r2SCAN meta-GGA predicts that the O interstitial at the SiO₂/Si₀.₇₅Ge₀.₂₅(001) interface (Si₀.₇₅Ge₀.₂₅ strained to Si) (1.8 Å into the Si0.75Ge0.25 from interface 1, bonded to 2 Si at charge 0, bonded to 2 Si at charge -2, Fermi level at the VBM of Si0.75Ge0.25, against O2 molecules) (remark: one site in one model; its depth differs with its charge; not checked against measurements) has a formation energy (charge -2) of 0.22 eV.
HSE06 on r²SCAN geometries gives a Ga atom (bonded to 4 O; 3.98 Å from the defect) at an O vacancy (charge 0; the missing O was bonded to 4 Zn; nearest metals Zn at 1.4 Å, Zn at 1.4 Å, Zn at 1.7 Å, Zn at 3.1 Å and Zn at 3.4 Å) in amorphous Ga-Zn oxide (Ga:Zn = 1:2) (remark: such values missed their lab check; a learned potential made the glass) a quadrupole coupling C_Q of ⁷¹Ga of -12.3 MHz.
HSE06 ΔSCF on r²SCAN geometries gives a Zn atom (with a share of the trapped electrons; neighbours O at 2.06 and 2.08 Å; H at 1.60 Å; nearest metal Zn at 2.61 Å; 1.48 Å from the defect) at an O vacancy with one H 2.5 Å away (charge -1; as H on metal; the missing O was bonded to 1 In and 3 Zn; the metals nearest to the vacant site are Zn at 1.5 Å, Zn at 1.7 Å, In at 2.1 Å, Zn at 2.1 Å and Zn at 3.1 Å) in amorphous indium-zinc oxide (1:3 In:Zn) (remark: not checked against measurements; a learned potential made the glass; it may ionize in a larger cell; metals trap two of the electrons, and in HSE06 such forms are almost never as stable as charge +1; without the cell's charged background, about 0.2 eV higher per unit of positive charge) a core-level Zn 2p binding-energy shift (relative to its element's mean in the defect-free film) of 0.14 eV.
r²SCAN+rVV10 predicts that a single In adatom on bare β-Si3N4(0001) (remark: this method missed its lab check on metal adatoms; the adatom is metastable, as it's lower once it enters or rearranges the surface; the surface is metastable, as it has a lower form) has an adsorption energy from the free atom (negative if bound) of -3.097 eV.
TASK on r²SCAN geometries gives cubic SrTiO3 (Pm-3m) with Cl on 4.17% of the O sites (2.1×10²¹ cm⁻³) (periodic array of neutral dopants, at the undoped r2SCAN lattice, no spin-orbit coupling) (remark: not checked against measurements; forms that distort the whole host were lower) a shift on doping of the lowest level into which the valence band edge splits of -0.200 eV, a spectral weight of the lowest level into which the valence band edge splits of 11 %, a shift on doping of the second-lowest level into which the valence band edge splits of -0.084 eV, a spectral weight of the second-lowest level into which the valence band edge splits of 51 %, a shift on doping of the third-lowest level into which the valence band edge splits of 0.012 eV and a spectral weight of the third-lowest level into which the valence band edge splits of 33 %.
r²SCAN-D4/SMD//B3LYP-D4 predicts that Mo-O bond breaking by H₂PO₄⁻(aq) in MoO₃ modeled as a MoO₂(OH)-OMoO₂OH cluster (with 3 more explicit water molecules and 1 mol dm⁻³ etchant, entering group attaches to the metal first, not the most favourable route found) (remark: this method missed its lab check; the vibrations don't confirm a saddle; the metal has fewer neighbors than in many solids, so may react far more easily than its film; the metal may hold too few waters; ωB97M-V's barriers on metals are below measured ones; forms with a further bridge, which can be much lower, were left out) has a Gibbs energy barrier at 25 °C (largest rise from the reactants or any minimum reached first) of 29.0 kJ/mol.
r2SCAN meta-GGA predicts that Hf₀.₅Zr₀.₅O₂ (polar orthorhombic Pca2₁) doped with Ca on 6.25% of the cation sublattice and charge-balanced by vacancies on 3.12% of O sites (biaxially strained (-2%) (001) film, single Hf₁₅Zr₁₅Ca₂O₆₂ SQS, coherent polarization reversal, O-crossing path through Pbcm (cation planes traversed)) (remark: not checked against measurements) has a switching barrier of 134.3 meV per formula unit, an energy of the reversed state relative to the start, with the dopants left in place of 1.3 meV per formula unit and a spontaneous polarization (half the charge switched along c) of 64.1 μC/cm².
r²SCAN+rVV10//rev-vdW-DF2 gives Cp adsorbed on Ni-terminated δ-Ni2Si(100) (axes b < a < c) precovered with 15.3 Si per nm² (in-plane cell area 1.05 nm²) (remark: the same calculation in rev-vdW-DF2 missed its lab check on clean surfaces) a formation energy (against CH4(g) and H2(g)) of 6.03 eV and a change in adsorption energy from the clean surface (positive if weaker) of 0.92 eV.